First-principles data

According to r2SCAN+rVV10, orthorhombic TaNi$_{2}$Te$_{2}$ in Pnma, no. 62 has a density of states within about 0.4 eV of the Fermi level of 0.468 states/eV per atom.

At the PBEsol level, a zirconium atom occupying an yttrium lattice site in triclinic Y$_{2}$C$_{2}$Se in P$\bar{1}$, no. 2 (sublattice concentration 1/12) shows a density of states within about 0.4 eV of the Fermi level of 0.303 states/eV per atom.

At the optPBE-vdW level, a palladium atom occupying a gold lattice site in tetragonal Au$_{2}$In in I4/mmm, no. 139 (sublattice concentration 1/18) shows a density of states within about 0.4 eV of the Fermi level of 0.335 states/eV per atom.

According to r2SCAN, monoclinic Hf$_{2}$WTiO$_{8}$ in Pm, no. 6 has a density of states within about 0.4 eV of the Fermi level of 0.190 states/eV per atom, a spin polarisation near the Fermi level of 95.30 % and a largest spin moment on one atom of 0.773 μB.

According to r2SCAN, tetragonal MgLaSi$_{2}$ in I4$_{1}$/amd, no. 141 has a density of states within about 0.4 eV of the Fermi level of 0.240 states/eV per atom.

According to PBEsol, an iodine atom occupying a selenium lattice site in monoclinic Cu$_{5}$Se$_{2}$O in P2$_{1}$/m, no. 11 (sublattice concentration 1/8) has a density of states within about 0.4 eV of the Fermi level of 0.344 states/eV per atom.

According to PBEsol, a neutral platinum interstitial in tetragonal La$_{2}$Pt$_{3}$NiAl$_{4}$ in P$\bar{4}$m2, no. 115 (supercell size: 30 atoms) has a density of states within about 0.4 eV of the Fermi level of 0.668 states/eV per atom.

At the r2SCAN+rVV10 level, monoclinic LaY$_{6}$LuSi$_{8}$ in Cm, no. 8 shows a density of states within about 0.4 eV of the Fermi level of 0.571 states/eV per atom.

At the LDA+U level, a neutral Li interstitial in UOSe in P4/nmm (24-atom cell) shows a density of states within about 0.4 eV of the Fermi level of 0.164 states/eV per atom, a spin polarisation near the Fermi level of 89.88 %, a net spin moment of the cell of 16.98 μB and a largest spin moment on one atom of 1.773 μB.

At the BEEF-vdW level, an arsenic atom occupying a germanium lattice site (site 1 of 3) in monoclinic Si$_{8}$C$_{5}$Ge$_{3}$ in Cm, no. 8 (sublattice concentration 1/6) shows a density of states within about 0.4 eV of the Fermi level of 0.134 states/eV per atom.

According to r2SCAN, a neutral platinum-on-palladium antisite defect in hexagonal Hf$_{2}$Pt$_{3}$Pd$_{3}$ in P6$_{3}$/mmc, no. 194 (supercell size: 32 atoms) has a density of states within about 0.4 eV of the Fermi level of 0.163 states/eV per atom.

At the HSE06 level, trigonal TiSi$_{4}$TaC$_{6}$ in P3m1, no. 156 shows a density of states within about 0.4 eV of the Fermi level of 0.141 states/eV per atom.